- hydrogenated amorphous silicon carbon nitride (SiCN:H) with 21 at.% H (model composition Si$_{46}$N$_{32}$C$_{26}$H$_{28}$), one HF molecule, at rest in the deepest energy well of a single cell, centered 2.22 Å from the closest atom of the undisturbed matrix, with a closest contact of 1.60 Å between H and N: r²SCAN+rVV10 (remark: the glass is a bond-switching model; for the intact gas, which may also react with the glass) net molecular charge (Bader) -0.10 e, molecular bond length 0.999 Å, largest shift in position of a host atom 0.42 Å, host strain energy 0.13 eV
- low-density a-SiO$_2$, one Cl2 molecule, at the transition state in the bottleneck of one simulation cell, within a ring of 10 Si and 10 O, centered 2.81 Å from the nearest atom of the unperturbed glass, shortest contact Cl···O 2.98 Å: r²SCAN+rVV10 (remark: the glass is a bond-switching model) net molecular charge (Bader) 0.02 e, molecular bond length 1.978 Å, largest shift in position of a host atom 0.20 Å, host strain energy 0.06 eV
- low-k organosilicate glass (SiCOH) with a 1:1 CH3:Si ratio (Si$_{22}$C$_{22}$O$_{33}$H$_{66}$ supercell), one NH3 molecule, saddle point at one cell's diffusion bottleneck, centred 1.5 Å from the closest atom of the pristine glass, with a shortest contact of 2.00 Å (H–H): r²SCAN+rVV10 (remark: the glass is a bond-switching model; one of the path's saddles is unconfirmed, so the barrier may be too low) net molecular charge (Bader) 0.01 e, length of the molecule's longest bond 1.021 Å, largest shift in position of a host atom 2.02 Å, host strain energy 0.45 eV
- amorphous SiO$_2$ (OH/Si = 1/6, modeled as Si$_{36}$O$_{75}$H$_6$), one H2 molecule, at rest in the deepest energy well of a single cell, centered 3.18 Å from the closest atom of the undisturbed matrix, with a closest contact of 2.96 Å between H and O: r²SCAN+rVV10 (remark: the glass is a bond-switching model) net molecular charge (Bader) 0.00 e, molecular bond length 0.747 Å, largest shift in position of a host atom 0.02 Å, host strain energy 0.00 eV
- Si$_{27}$C$_{18}$O$_{45}$H$_{54}$ supercell representing low-k OSG (SiCOH) with 2 terminal methyls per 3 Si, one CO molecule, transition state with closest guest–host pair C···H at 2.38 Å, in one cell's bottleneck centred 2.22 Å from the nearest atom of the glass without the guest: r²SCAN+rVV10 (remark: the glass is a bond-switching model; a lower path may be missing; the top is approximate, as no saddle converged) net molecular charge (Bader) -0.02 e, molecular bond length 1.137 Å, largest shift in position of a host atom 1.11 Å, host strain energy 0.12 eV
- F-doped silicon oxide (SiOF) with 7 at.% F (amorphous Si$_{36}$F$_8$O$_{68}$ model), one H2 molecule, at rest in the deepest energy well of a single cell, centered 3.13 Å from the closest atom of the undisturbed matrix, with a closest contact of 2.97 Å between H and O: r²SCAN+rVV10 (remark: the glass is a bond-switching model) net molecular charge (Bader) 0.01 e, molecular bond length 0.746 Å, largest shift in position of a host atom 0.03 Å, host strain energy 0.00 eV
- hydrogenated amorphous silicon carbide (SiC:H) with 42% H (modelled as Si40C44H60), one N2 molecule, at one cell's bottleneck, in a ring of 12 Si and 12 C atoms, centred 1.37 Å from the nearest atom of the undisturbed glass, closest contact N to H 2.19 Å, at the transition state: r²SCAN+rVV10 (remark: the glass is a bond-switching model) net molecular charge (Bader) -0.11 e, molecular bond length 1.115 Å, largest shift in position of a host atom 0.89 Å, host strain energy 0.96 eV
- hydrogenated amorphous carbon (a-C:H) with 36% H (modelled as C96H54), one CO molecule, at one cell's lowest site, centred 2.3 Å from the nearest atom of the undisturbed glass, closest contact O to H 2.38 Å, at rest: r²SCAN+rVV10 (remark: the glass is a bond-switching model; for the intact gas, which may also react with the glass) net molecular charge (Bader) -0.06 e, molecular bond length 1.141 Å, largest shift in position of a host atom 0.18 Å, host strain energy 0.02 eV